Computed values

crystal & space group & functional & result \\
\hline
Li$_2$BeH$_4$ & P2$_1$/c & DFT-r2SCAN & nearest neighbours (Be–H) 1.42 Å; nearest neighbours (Li–H) 1.84 Å \\
spiroffite-type Co$_2$Te$_3$O$_8$ & - & r2SCAN+U & nearest neighbours (Te–O) 1.88 Å; nearest neighbours (Co–O) 2.03 Å \\
clinopyroxene LiFeSi$_2$O$_6$ & C2/c & r2SCAN+U & nearest neighbours (Si–O) 1.60 Å; nearest neighbours (Fe–O) 1.92 Å; nearest neighbours (Li–O) 2.02 Å \\
Ag$_2$CdI$_4$ & I-42m & r2SCAN+rVV10 & nearest neighbours (Cd–I) 2.81 Å; nearest neighbours (Ag–I) 2.82 Å \\
BiAsTeSe2 & R3m & r2SCAN+rVV10 & nearest neighbours (As–Te) 2.81 Å; nearest neighbours (Bi–Se) 2.85 Å; nearest neighbours (As–Se) 2.89 Å \\
Cr$_8$O$_{21}$ & P-1 & r2SCAN+U & nearest neighbours (Cr–O) 1.56 Å \\
AgInTeS & Cc & r2SCAN+rVV10 & nearest neighbours (In–S) 2.50 Å; nearest neighbours (Ag–S) 2.52 Å; nearest neighbours (In–Te) 2.78 Å \\
Ca$_2$Pd$_3$O$_8$ & R-3m & DFT-r2SCAN & nearest neighbours (Pd–O) 2.01 Å; nearest neighbours (Ca–O) 2.27 Å \\
Ba$_3$Fe$_2$O$_6$ & I4/mmm & r2SCAN+U & nearest neighbours (Fe–O) 1.89 Å; nearest neighbours (Ba–O) 2.74 Å \\
Ba$_2$N & R-3m & r2SCAN+rVV10 & nearest neighbours (Ba–N) 2.74 Å \\
Cs3Mg2Cl7 & I4/mmm & r2SCAN+rVV10 & nearest neighbours (Mg–Cl) 2.48 Å; nearest neighbours (Cs–Cl) 3.47 Å \\
MgO & P6$_3$/mmc & DFT-r2SCAN & nearest neighbours (Mg–O) 2.10 Å \\
cubic perovskite RbCoF$_3$ & - & r2SCAN+U & nearest neighbours (Co–F) 2.06 Å; nearest neighbours (Rb–F) 2.92 Å \\
BaNd$_2$PdO$_5$ & P4/mbm & DFT-r2SCAN & nearest neighbours (Pd–O) 2.00 Å; nearest neighbours (Nd–O) 2.32 Å; nearest neighbours (Ba–O) 2.96 Å \\
cubic AlN & F-43m & DFT-r2SCAN & nearest neighbours (Al–N) 1.89 Å \\
olivine-type Mn$_2$SiSe$_4$ & - & DFT-r2SCAN & nearest neighbours (Si–Se) 2.26 Å; nearest neighbours (Mn–Se) 2.65 Å \\